| compound | space group | case | method | wavenumber of the lowest-lying optical phonon at the Brillouin zone centre (negative if imaginary) [cm^-1] |
|---|---|---|---|---|
| trigonal AlScYN₃ | #156 | (0001) biaxial strain, ε = +1.5% | DFT-r2SCAN | 142.8 |